Zr6RuIr5 (space group No. 10) by DFT-r2SCAN → unscreened Drude plasma energy 4.30 eV, lowest bare plasma energy over all polarisations 3.52 eV, ħω of the lowest plasmon 14.11 eV, plasmonic figure of merit −ε′/ε″ at 633 nm 0.06, absorptance averaged over the solar spectrum in the opaque limit 42 %, daylight transmittance of a 10 nm film 22 %
SrAg6Si2 (space group No. 123) by DFT-r2SCAN → volume-normalized absorption cross section of a small nanosphere in water (400–700 nm) 21 μm²/μm³, volume-normalized absorption cross section of a small nanosphere in water (700–1350 nm) 6.9 μm²/μm³
Ra3In2O5F2 (space group No. 139) by r²SCAN shifted to the HSE06 gap → refractive index extrapolated to infinite wavelength 1.89, optical permittivity ε_opt 3.57, real refractive index (589 nm) 1.93, long-wavelength Δn 0.030, optical anisotropy Δn (589 nm) 0.037, V-number 30
CaY2Au (space group No. 63) by DFT-r2SCAN → C11 62.1 GPa, C12 31.7 GPa, C13 40.0 GPa, C22 62.1 GPa, C23 24.6 GPa, C33 54.5 GPa
CsLuUS5 (space group Cmcm) by r²SCAN+rVV10 → effective mass of electrons 19.00 m_e
Sr6NiIn2 (space group P21/c) by DFT-r2SCAN → average volume per atom 39.0 Å3/atom
Zr3TaS8 (space group R-3m) by r²SCAN+rVV10 → average QTAIM atomic volume of Zr 12.3 Å3, average QTAIM atomic volume of Ta 12.2 Å3, average QTAIM atomic volume of S 27.2 Å3
MgZn4Al (space group No. 216) by DFT-r2SCAN → colour parameter L* 95, a* value 0.00, yellowness (b*) 2, CIELAB chroma C* 2